Simulation summary

Crystal, Space group, System, Method, Remark, Result, measured
the reaction CO2* → CO* + O* on Rh(111) precovered with 9.9 O per nm², -, 1.01 nm² cell, rev-vdW-DF2, "the layer rearranges into a higher form than its reference, and a lower one may exist; the search may have missed a lower arrangement of the layer", "O–C distance in the transition state, breaking bond 1.92 Å; magnitude of the TS imaginary frequency with the slab atoms held fixed 344 cm⁻¹; net atomic Bader charges summed over the adsorbate in the transition state -0.60 e; ZPE(TS) − ZPE(reactant state) -0.06 eV", -
diamond cubic Si, Fd-3m, "interstitial Nb, net spin 2 μB at charge +1 and 1 μB at charge 0", HISS, this method missed its lab check, trap level Et − Ev (1+/0) 0.85 eV; trap depth Ec − Et (1+/0) 0.57 eV, "Si (Fd-3m): defect level above the valence band 0.62 eV (for Nb, donor, interstitial), defect level below the conduction band 0.62 eV (single crystal, for Nb, donor, interstitial, DLTS)"
rock salt magnesium oxide, -, "Na on the Mg site (Na_Mg), -1 charge state, 1 × 10²⁰ defects per cm³, excluding phonon scattering by free carriers", r²SCAN + T-matrix and Boltzmann transport, this method missed its lab check on dopants that give free carriers, lattice thermal conductivity at 300 K with defect scattering from the mass difference only 53.7 W m⁻¹ K⁻¹, -
"methylated a-SiO2 slab modeling SiOCH, bearing 2.8 Si-CH3 groups and 1.4 OH groups per nm²", -, "reaction Mo(PhEt)2 → Mo(PhEt)* + PhEt (Mo(PhEt)2 = bis(ethylbenzene)molybdenum), 1.45 nm² supercell", rev-vdW-DF2//r²SCAN+rVV10, "r2SCAN+rVV10 missed its lab check on barriers; a higher saddle may lie on the way; a lower path may exist; an approximate top, which may be no true saddle; one patch of a glass that a learned potential made; the saddle covers only part of the step; the saddle may be that of another motion; the slab may have a lower form", transition-state energy relative to the adsorbed state 2.46 eV; apparent activation energy relative to the separated reactants 1.66 eV, -
pseudomorphic Ru on monolayer h-BN, -, -, r²SCAN+rVV10, -, "misfit strain εm of the film, referenced to its own hcp (0001) (tensile positive) -7.3 %", -
gas-phase dissociative electron attachment e⁻ + Ta(tBu)F4 → Ta(tBu)F3 + F⁻, -, -, PBE0-D3(BJ)//ωB97X-D3(BJ), not checked against measurements, thermodynamic energy threshold E_thr at 0 K 2.73 eV, -
a (001) superlattice of rock-salt SrO and BaO, -, "2 and 1 cation planes in turn, stress-free, space group I4/mmm, pseudocubic axes a ≤ b, single domain at 0 K and fixed strain", r²SCAN+rVV10 with PBEsol's Born charges and ε∞, not checked against measurements, directionally averaged static relative permittivity εr 29.5; static permittivity ε⊥ perpendicular to the layers 35.9; static relative permittivity along the a axis 26.2; b-axis static k value 26.2; static permittivity εc 35.9, -
bare Ru(0001), -, "C atom (bonded to H, 2 C and Ru; one of 5 alike) of intact adsorbed RuCpEt(CO)2, coverage 0.99 per nm²", PBEsol ΔSCF on r²SCAN+rVV10 geometries, "its lab check passed, but had no case like this; at best metastable, as a reacted form is lower", C 1s core-level binding energy relative to EF (calibrated against one experimental peak) 284.61 eV, -
amorphous In-Ga-Zn oxide (In:Ga:Zn = 5:1:3), -, hydroxyl's O at interstitial H (charge -1; with two electrons trapped on metals), LAK on r²SCAN geometries, such values missed their lab check; a learned potential made the glass; most sites may ionize in a larger cell; some sites aren't minima in HSE06; most sites include a lasting rearrangement of the glass; most sites are probably less stable than at charge +1, "¹⁷O C_Q magnitude (mean of 16 sites) 4.83 MHz; lowest absolute value of C_Q(¹⁷O) across 16 sites 1.85 MHz; max abs(C_Q) of ¹⁷O over 16 sites 6.76 MHz; site-to-site variation in the absolute ¹⁷O quadrupole coupling constant C_Q (1σ, 16 sites) 1.10 MHz; average absolute ¹⁷O quadrupole coupling constant C_Q for the 6 sites where O is bonded to 2 In and 1 Zn 4.77 MHz; size of the quadrupole coupling C_Q of ¹⁷O (mean over the 3 sites where it's bonded to 3 In) 5.08 MHz", -
ZrP2, Pnma, "r2SCAN structure, axes b < a < c", r²SCAN + SOC, -, ⟨vF⟩ 5.47 ×10⁵ m/s, -
wurtzite BeO, P63mc, "Sb on Be's site, charge +1", DFT-PBEsol, -, Sb self-force constant along the softest principal axis 23.2 eV/Å²; on-site force constant of Sb along the intermediate principal axis 23.4 eV/Å²; Sb self-force constant along the stiffest principal axis 23.4 eV/Å², -
a-InGaZnO (In:Ga:Zn = 2:1:1), -, "O atom (bonded to 2 In and 1 Ga; 3.48 Å from the defect) at interstitial H (charge +1; as a hydroxyl; nearest metals Zn at 2.6 Å, In at 2.6 Å, In at 2.6 Å, Zn at 3.0 Å and Ga at 3.0 Å)", HSE06 on r²SCAN geometries, such values missed their lab check; a learned potential made the glass, ¹⁷O QCC (C_Q) 5.31 MHz, -
amorphous indium-gallium oxide (2:1 In:Ga), -, metal with a share of the trapped electrons at interstitial H (charge -1; with two electrons trapped on metals), HSE06 on r²SCAN geometries, "such values missed their lab check, which had only other elements; a learned potential made the glass; some sites may ionize in a larger cell; some sites aren't minima in HSE06; some sites include a lasting rearrangement of the glass; most sites are probably less stable than at charge +1", "site-averaged magnitude of C_Q for ¹¹⁵In (11 sites with In in that position) 292 MHz; ¹¹⁵In quadrupole coupling e²qQ/h (C_Q), smallest magnitude among 11 sites occupied by In 109 MHz; maximum magnitude of the ¹¹⁵In quadrupolar coupling constant C_Q over 11 In sites 485 MHz; 1σ width of the distribution of indium-115 quadrupolar coupling (C_Q) magnitudes over 11 In sites 124 MHz", -
Os, P63/mmc, "free-standing 0.55 nm diameter [10-10] nanowire, 8 atoms per repeat", DFT (r2SCAN), "magnetic here, unlike the bulk, perhaps spuriously", average relaxation-induced bond strain with respect to the ideal as-cut geometry -4.8 %; max. NW cross-sectional width (nucleus to nucleus) 4.0 Å, -
gas-phase reaction InBr3(NH2Me) → InBr3 + MeNH2, -, -, a collision-limit estimate on PBE0-D3(BJ), not checked against measurements, upper bound on log10(k∞/s⁻¹) at 200 °C 4.0; upper bound on log10(k∞/s⁻¹) at 300 °C 6.5; upper bound on log10(k∞/s⁻¹) at 400 °C 8.2, -
Ti(CH3CH(CH3)OH)(NH2)* → Ti(NH2)* + CH3CH(CH3)OH* on the N/Ti-terminated TiN(100) surface, -, -, harmonic transition-state theory on RPBE//rev-vdW-DF2, "only an estimate, as no saddle converged; a reactant or product has no intact minimum", "log10(k_rev/s⁻¹) at 300 °C, per site at unit coverages 10.7", -
neutral S atom interacting with a neutral Ti atom in vacuum, -, "lowest-lying state found, unrestricted orbitals", scalar-relativistic r²SCAN, "spin-contaminated, so the true ground state's may differ", N↑ − N↓ at 0.5 Å separation 0.00; N↑ − N↓ at 0.7 Å separation 0.00, -
neutral As atom interacting with a neutral Sb atom in vacuum, -, "state: lowest found, energy reference: free atoms", scalar-relativistic PBE0, not checked against measurements, pair interaction energy at an interatomic distance of 2.2 Å -3.029 eV, -
amorphous gallium-zinc oxide (1:2 Ga:Zn), -, "O atom (bonded to 2 Ga and 2 Zn; 3.71 Å from the defect) at an O vacancy (charge +2; the missing O was bonded to 1 Ga and 2 Zn; nearest metals Zn at 2.5 Å, Zn at 2.5 Å, Ga at 2.9 Å, Ga at 3.1 Å and Ga at 3.4 Å)", DFT (r2SCAN), "such values missed their lab check; a learned potential made the glass; includes a lasting rearrangement of the glass; the sign means little, as η is near 1", ¹⁷O QCC (C_Q) -2.74 MHz; asymmetry ηQ of the quadrupole coupling tensor 0.98, -
gaseous W(O)Me, -, name: methyloxotungsten, ωB97M-V//ωB97X-D3(BJ), -, W 5d weight in the hole orbital created by vertical ionization 47 %; W 6s weight in the hole orbital created by vertical ionization 24 %; O 2p weight in the hole orbital created by vertical ionization 13 %; C 2p weight in the hole orbital created by vertical ionization 6 %; share of the vertical-ionization hole orbital not accounted for by the isolated atoms' occupied shells 8 %; root-mean-square radius of the orbital emptied on vertical ionisation 1.6 Å, -
gaseous MoCl4, -, 10 Pa in N2 diluent (100 Pa), ωB97M-V//PBE0-D3(BJ), not checked against measurements; a ground state's spin is unsure, log10 of the fraction of formula units in monomeric form at equilibrium at 100 °C 0.0; log10 of the fraction of formula units in monomeric form at equilibrium at 200 °C 0.0; log10 of the fraction of formula units in monomeric form at equilibrium at 300 °C 0.0; log10 of the fraction of formula units in monomeric form at equilibrium at 400 °C 0.0, -
neutral Si atom interacting with a neutral V atom in vacuum, -, "state: lowest found, energy reference: free atoms", scalar-relativistic CCSD(T), not checked against measurements, pair interaction energy at an interatomic distance of 1.6 Å 2.993 eV; pair interaction energy at an interatomic distance of 1.8 Å -0.077 eV; pair interaction energy at an interatomic distance of 2 Å -1.192 eV, -
scandium and fluorine co-doped monoclinic HfO2 (P21/c) with cation-site and anion-site dopant fractions of 6.25% and 3.12% respectively, -, "no applied stress, one SQS realization with cell contents Hf30Sc2O62F2", r²SCAN+rVV10, -, effective coordination number of Sc 6.8; average first-shell bond length of Sc 2.141 Å; effective coordination number of Hf 6.7; average first-shell bond length of Hf 2.125 Å; effective coordination number of O 3.5; average first-shell bond length of O 2.125 Å, -
Pt, Fm-3m, "free-standing 1.01 nm diameter [100] nanowire, 21 atoms per repeat", r²SCAN on rescaled PBEsol geometries, -, "g(EF), electronic density of states per atom at the Fermi level 1.57 states/(eV atom)", -
4H-silicon carbide, -, "interstitial Fe atom (Fe_i), 4H polytype, charge 0, spin 1, about C3v symmetry, nucleus: Si with 4 C at 1.87 to 1.94 Å and 1 Fe at 2.33 Å, 2.33 Å from the atom with the most spin, mean of 3 alike", r²SCAN on HSE06 geometries, the isotropic part lacks core polarization, Fermi-contact hyperfine coupling a for silicon-29 -1.58 MHz; ²⁹Si dipolar hyperfine coupling T (A∥ = a_iso + 2T) -1.66 MHz, -
gaseous WCl3(OH), -, name: trichloro(hydroxo)tungsten, binary-encounter-Bethe (BEB) theory on Hartree-Fock orbitals with an ωB97M-V threshold, not checked against measurements; Hartree-Fock's electronic state may differ from DFT's, peak value of the total electron ionisation cross-section Q_ion 14.7 Å²; electron energy at the ionization cross section maximum 76 eV, -
"(0001)-oriented wurtzite-phase ZnO, surface-hydroxylated to 5.6 bridging OH groups/nm²", -, "surface Zn atom (bonded to 4 O, and to N of the adsorbate; 0.7 Å below the adsorbate-free surface's top heavy atom) beside the adsorbed product of the step O-H* + Sn(NMe2)4 → O-Sn(NMe2)3* + HNMe2, 0.92 nm⁻² coverage", PBEsol ΔSCF on r²SCAN+rVV10 geometries, "its lab check passed, but had no case like this; the slab has an unscreened polarization field; the slab's own field lowers the top's lines by roughly 0.2 eV against the substrate's; its calibration, in a metal, may not carry over; the product may have lower forms", Zn 2p3/2 core-electron binding energy (CEBE) from the adsorbate-free substrate's vacuum level on a scale anchored to one measured line 1024.06 eV, -
Si_Al substitutional defect at the 180° DW on (21-30) in wz-AlN, -, "charge state +1, one defect per 83 Å² of an IDB* kinked every 2½ cells, wall step displacing the kinks, +4% biaxial strain perpendicular to the polarization", r²SCAN+rVV10, -, d_min(Si) at the lowest-energy domain-wall site 1.78 Å; Bader charge of Si at its most stable site at the domain wall 3.13 e; distance from Si to its nearest bonded neighbor in the preferred domain 1.78 Å; Bader atomic charge of Si in the domain where it is most stable 3.12 e, -
gas-phase ion-pair formation e⁻ + SiH(NEt2) → SiH⁻ + NEt2⁺ (rearranged) + e⁻, -, -, ωB97M-V//ωB97X-D3(BJ), not checked against measurements, thermodynamic energy threshold E_thr at 0 K 8.01 eV, -
monoclinic HfO2, P21/c, "interstitial Ti, charge +3, spin 1/2, about C1 symmetry, nucleus: Hf with 7 O at 2.00 to 2.29 Å, 3.17 Å from the atom with the most spin", r²SCAN on HSE06 geometries, -, atomic spin population (Voronoi partitioning) 0.007 electrons, -
the gas-phase dissociative electron attachment e⁻ + nPrOH → C2H5 + CH2OH⁻, -, parent molecule: 1-propanol, B2GP-PLYP-D3(BJ)//ωB97X-D3(BJ), not checked against measurements, thermodynamic energy threshold E_thr at 0 K 3.84 eV, -
a-InGaZnO (In:Ga:Zn = 5:1:6), -, "Ga atom (bonded to 5 O; 3.81 Å from the defect) at interstitial H (charge -1; as a hydroxyl; nearest metals Zn at 2.4 Å, Zn at 2.5 Å, In at 2.7 Å, Zn at 2.9 Å and Zn at 3.3 Å)", HSE06 on r²SCAN geometries, "such values missed their lab check; a learned potential made the glass; it may ionize in a larger cell; metals trap two of the electrons, and in HSE06 such forms are almost never as stable as charge +1", ⁷¹Ga quadrupole coupling C_Q (eQV_zz/h) -22.1 MHz, -